Simulation summary

1. one H captured at an O vacancy in the amorphous phase of In<sub>2</sub>O<sub>3</sub> (cells of 150 atoms): HSE06 (remark: a learned potential made the glass; not checked against measurements) standard deviation over vacancy sites of the energy change per H on trapping H from H<sub>2</sub> gas, charge 0 for the empty and +1 for the filled vacancy, Fermi level at the conduction band minimum (CBM) 0.58 eV, standard deviation over vacancy sites of the energy change per H on trapping H from H<sub>2</sub> gas, charge +2 for the empty and +1 for the filled vacancy, Fermi level at the conduction band minimum (CBM) 0.27 eV
2. near-interface Ga_As in the pseudomorphic Al<sub>0.25</sub>Ga<sub>0.75</sub>As/GaAs(001) heterostructure, 0.9 Å into the GaAs from interface 1, site bonded to 4 Ga: TASK (remark: one site in one model; one charge is only metastable; not converged with the cell's size; the same calculation in HSE06 missed its lab check) energy of the +2/+1 transition level relative to the valence-band edge of GaAs -0.42 eV, energy of the +1/0 transition level relative to the valence-band edge of GaAs -0.11 eV
3. reaction ZrCl* + H* → Zr* + HCl* on Al-terminated D023-ZrAl3(110): RPBE//rev-vdW-DF2 (remark: this method puts whole depositions too far uphill) surface reaction energy ΔE, each adsorbate in its own cell 2.52 eV
4. H adatom on the Ir(111) surface with an initial CH<sub>3</sub>C areal density of 5.0 nm⁻², 1.61 nm² surface supercell: rev-vdW-DF2 (remark: this method missed its lab check on clean surfaces) E<sub>f</sub> [reference species: H<sub>2</sub>(g)] -0.45 eV
5. 4H-SiC (P63mc), Si on C's site next to interstitial F, in its lowest form at each charge: HSE06 (remark: not checked against measurements) min eig(P<sub>ij</sub>), elastic dipole tensor, q = +1, E<sub>F</sub> − E<sub>VBM</sub> = 0 (positive for expansion) 28.1 eV, intermediate principal value of the elastic dipole tensor (positive = expansive) for charge state +1, Fermi level at the VBM 30.6 eV, maximum eigenvalue of the elastic dipole tensor P<sub>ij</sub> for q = +1 and E<sub>F</sub> = E<sub>VBM</sub> (positive = expansive) 38.0 eV
6. F at the (21-31) twin boundary in hcp Ru, most stable site, one solute atom per 0.93 nm²: r2SCAN d<sub>min</sub>(F-Ru) at the F solute 2.09 Å, net Bader charge of the F solute -0.71 e, atomic volume of the F solute (Voronoi) 14.2 Å³
7. amorphous mixed oxide of indium, gallium and zinc in the atomic proportions 4:1:1, O atom (bonded to 3 In and 1 Zn at 2.00 to 2.36 Å), defect-free quenched configuration #6: LAK on r²SCAN geometries (remark: such values missed their lab check; a learned potential made the glass) C_Q (e²qQ/h) of ¹⁷O 2.62 MHz
8. AlN (P63mc), interstitial Na at the threading mixed (a+c) dislocation, Burgers vector 1/3⟨11-23⟩, line along [0001], glide plane (1-100), lowest core structure found, one defect per 10.0 Å of line: dielectric-dependent r²SCAN hybrid on r²SCAN geometries (remark: the same calculation in r2SCAN missed its lab check in Si; the core shifts or is rebuilt, so it depends on the defects' spacing; may not be converged with the cell's size) defect–dislocation interaction energy at defect charge q = +1, with attraction counted as positive 4.13 eV
9. amorphous In-Ga-Zn oxide (In:Ga:Zn = 3:1:1), O atom (bonded to 3 In and 1 Zn; 3.07 Å from the defect) at an O vacancy holding one H (charge +1; as H on metal; the missing O was bonded to 2 In and 2 Zn; nearest metals Zn at 1.9 Å, Zn at 1.9 Å, In at 2.1 Å, In at 2.5 Å and Zn at 3.7 Å): LAK on r²SCAN geometries (remark: such values missed their lab check; a learned potential made the glass) C_Q (e²qQ/h) of ¹⁷O 0.98 MHz
10. gas-phase dissociation Te(tBu)Cl → Te(tBu) + Cl: PBE0-D3(BJ)//ωB97X-D3(BJ) (remark: not checked against measurements) bond dissociation energy D_0 2.76 eV
11. PtAl<sub>2</sub> (platinum dialuminide) (Fm-3m, #225), unsupported nanowire of diameter 0.46 nm with its axis along [110], made, 4 atoms/cell, cell formula Al<sub>3</sub>Pt, competing magnetic solution, m<sub>max</sub> = 0.04 μ_B, Σm_i = 0.1 μ_B: r2SCAN energy above the non-magnetic state per 4-atom cell -0.003 eV
12. (001) CuCl<sub>2</sub> surface, reaction Cu* + PF3(g) → Cu(PF3)* at a top Cu atom (originally bonded to 4 Cl), surface unit cell of 1.67 nm²: rev-vdW-DF2//r²SCAN+rVV10 (remark: not checked against measurements; a lower magnetic state may exist; a state may be metastable; its electronic state is in doubt) ligand uptake energy (negative = exothermic) 0.41 eV
13. bare (0001) surface of hexagonal La<sub>2</sub>O<sub>3</sub>, band of the La-O stretch of O bonded to La and Mo (mixed with the antisymmetric La-O stretch of O bonded to three La and Mo; the lower in wavenumber of 2 such; 2 modes per cell) at the reacting site after the step MoO2Cl2 → MoO2Cl* + Cl*, 1.2 nm² supercell: PBEsol (remark: not checked against measurements; the product may have lower forms; rough, from few k-points) infrared intensity per cell, sum of the two in-plane polarizations 22 km/mol
14. 3-atom Mg cluster on bare NiSi(010), in the setting Pnma, whose b is the shortest axis: r²SCAN+rVV10 (remark: the thin slab distorts; the surface is metastable, as it has a lower form; this method missed its lab check; reactions weren't searched for, so a lower one may exist) energy of the surface-bond-breaking configuration relative to the lowest-energy intact configuration 0.00 eV
15. AlAs (aluminum arsenide) (F-43m, #216), [100] tensile test at a constant confining pressure of 8 GPa, other stresses relaxed, stress and strain measured from the hydrostatically compressed state: r2SCAN (remark: past the first instability in r2SCAN) minimum eigenvalue of the acoustic tensor at 22.5% tensile strain -1.6 GPa, minimum eigenvalue of the acoustic tensor at 25% tensile strain -3.6 GPa, minimum eigenvalue of the acoustic tensor at 27.5% tensile strain -5.2 GPa
16. monoclinic zirconia (P2<sub>1</sub>/c, #14), substitutional Mn impurity at the Zr site, charge +1, spin 2, about C1 symmetry, nucleus: O with 3 Zr at 2.05 to 2.19 Å, 4.1 Å from the atom with the most spin: PBEsol on HSE06 geometries isotropic ¹⁷O HFCC -1.17 MHz, electron–nuclear dipolar coupling constant T for ¹⁷O (A∥ = A<sub>iso</sub> + 2T) -2.34 MHz, quadrupolar coupling constant χ of oxygen-17 0.82 MHz, site spin magnetisation (Voronoi-cell integration) 0.057 electrons
17. BP (boron phosphide) (F-43m, #216): r2SCAN q<sub>Bader</sub>(B), 4-fold P-coordinated site 0.72 e, q<sub>Bader</sub>(P), 4-fold B-coordinated site -0.72 e
18. interstitial H in amorphous In-Ga-Zn oxide (In:Ga:Zn = 2:2:1), 168-atom sample no. 6, Fermi level at the conduction band minimum, against ½H2: HISS (remark: a learned potential made the glass; not checked against measurements) lowest formation energy over sites at charge -1, considering only hydride configurations at -1 -0.14 eV
19. O at a subsurface interstitial site of Al-terminated NiAl(100), O in its lowest-energy position at depths up to 2.15 Å, 1.5 atoms nm⁻²: BEEF-vdW on rescaled rev-vdW-DF2 geometries (remark: the same calculation in rev-vdW-DF2 missed its lab check on pure metals) energy referenced to oxygen adsorbed on the surface 2.85 eV
20. amorphous mixed oxide of indium, gallium and zinc in the atomic proportions 1:4:1, O atom (bonded to 2 In and 1 Ga; to 2 In, 1 Ga and 1 Zn without the defect; 3.99 Å from the defect) at interstitial H (charge -1; as H on metal; nearest metals Ga at 1.7 Å, Zn at 1.8 Å, Ga at 2.8 Å, Ga at 3.0 Å and Ga at 3.1 Å): r2SCAN (remark: not checked against measurements; a learned potential made the glass; usually not the lowest form at this charge; without the cell's charged background, about 0.2 eV higher per unit of positive charge; with the core hole its sign may differ) O 1s binding energy shift in the initial-state approximation, relative to the O mean in the pristine film -0.52 eV, O 1s BE shift (initial state only, same atom, defective minus pristine) -0.35 eV
21. O vacancy with added 2 H near the interface of amorphous Al2O3 on ZnO(11-20), in the amorphous Al<sub>2</sub>O<sub>3</sub>, 0.5 Å away from interface 1: r2SCAN (remark: one site in one model; this method missed its lab check) O-H bond length, charge state +2 1.002 Å, ν̃_harm(O-H), charge state +2 2972 cm^-1, anharmonic ν̃(O–H) stretch, charge state +2 2530 cm^-1, O-D stretch frequency in the harmonic approximation, charge state +2 2164 cm^-1, anharmonic O-deuterium stretching vibrational frequency in the +2 charge state 1938 cm^-1
22. insertion reaction RuCl₂(CO)₃ + SiCl₂ → Ru(SiCl₃)Cl(CO)₃ in the gas phase: transition-state theory with Eckart tunneling on r²SCAN-D4//ωB97X-D3(BJ) (ωB97X-V for some structures) (remark: the same calculation in ωB97M-V missed its lab check on rates; in ωB97M-V at 300 °C it's limited by collisions, so only an upper bound; overstated, as the saddle lies below the reactants; may be far slower at low pressure) log10 of the high-pressure-limit rate constant (cm³ molecule⁻¹ s⁻¹) at 100 °C -9.6, log10 of the high-pressure-limit rate constant (cm³ molecule⁻¹ s⁻¹) at 200 °C -9.5, log10 of the high-pressure-limit rate constant (cm³ molecule⁻¹ s⁻¹) at 300 °C -9.5, log10 of the high-pressure-limit rate constant (cm³ molecule⁻¹ s⁻¹) at 400 °C -9.5
23. α-cristobalite SiO<sub>2</sub>(101) with a single-silanol density of 4.9 nm⁻², reaction Al-O-H* + SiCl4 → Al-O-SiCl3* + HCl (next cycle's ligand exchange; following O-H* + AlMe3 → O-AlMe2* + CH4 and then O-AlMe2* + H2O → O-AlMe(OH)* + CH4 and then O-AlMe(OH)* + H2O → O-Al(OH)2* + CH4; the grafted Al is bonded to one O and one OH of the surface), 1.63 nm² surface cell: rev-vdW-DF2//r²SCAN+rVV10 (remark: not checked against measurements; the starting surface has a lower form) adsorption energy prior to reaction (negative values indicate binding) -0.46 eV, reaction energy from separated reactants to separated products -0.71 eV, energy of reaction with all products still adsorbed, relative to the isolated reactants -0.98 eV, ΔE<sub>des</sub> (gaseous product) 0.27 eV
24. clean Mo(100) surface after addition of 5.1 Cl/nm², recoil ejection of MoCl from the surface, kick along the outward normal to the group MoCl as a whole with ligands that it shared with its neighbours, which has 9 Mo-Mo and 1 Cl-Mo bonds to the surface and whose Mo lies 2.12 Å below the highest atom, 0.79 nm² cell at 0 K: r2SCAN (remark: this method missed its lab check on differences between elements' cohesive energies) energy cost of removing a neutral MoCl group with both fragment and surface held rigid 7.53 eV